Calculated properties

Ca12Si3O16(OH)4 (P-4, No. 81) by DFT-r2SCAN → magnetization M 0.0 μ_B/atom
Cd3(SH)S2Cl (C2/c, No. 15) by r²SCAN+rVV10 → computed bandgap energy 2.1 eV
Mn8Pt7Be (I4/mmm, No. 139), (100) facet by DFT-r2SCAN → surface energy γ 1.8 J m⁻²
K2PdSnS4 (I4/mcm, No. 140), start: r²SCAN by G0W0 from r²SCAN → smallest vertical quasi-particle gap at the G₀W₀ level with an r²SCAN reference 2.92 eV, minimum direct gap minus fundamental gap from G0W0 on top of r2SCAN 0.16 eV
RaGe4O9 (Pna2_1, No. 33) by DFT-r2SCAN → magnetization M 0.0 μ_B/atom
Sr10Mg9Si10 (P-4, No. 81) by DFT-r2SCAN → shear modulus of elasticity 29 GPa, Young's modulus 72 GPa
dizinc titanate (P4_122, No. 91) by DFT-HSE06 → computed bandgap energy 4.2 eV [expt.: Zn2TiO4 (cubic inverse spinel, Fd-3m): optical gap = 3.44 eV (direct Tauc plot, phase assigned within multiphase powder, diffuse reflectance Tauc plot)]
CaPdAs (I4_1md, No. 109) by r²SCAN+rVV10 → E_form -1.0 eV/atom